Computed values

MnPtSi (Pnma), no spin; r²SCAN; calculated band gap 0.00 eV
RbLaMg7As6 (R3); HSE06; calculated band gap 1.90 eV
Ca2BrClF2 (P4mm); vdW-DF-cx; calculated band gap 5.27 eV
Nb2Mo2O11 (C2); HSE06; calculated band gap 3.57 eV
Rb2AgAuCl4 (Fmmm); HSE06; calculated band gap 3.56 eV
Ba2Mn2SbAs3 (Imm2); r²SCAN; calculated band gap 0.23 eV
Y2Mn3Ni (R-3m); r²SCAN; calculated band gap 0.00 eV
Rb3(OH)3·2H2O (Imm2); HSE06; calculated band gap 5.31 eV
SeSCl2 (R3); r2SCAN+D4; calculated band gap 2.40 eV
Nb3Cl7 (Cm); HSE06; calculated band gap 0.83 eV
Bi2Be2O5 (C2/c); HSE06; calculated band gap 3.50 eV
TmSI (Pmmn); PBE (remark: 4f levels left out); calculated band gap 2.74 eV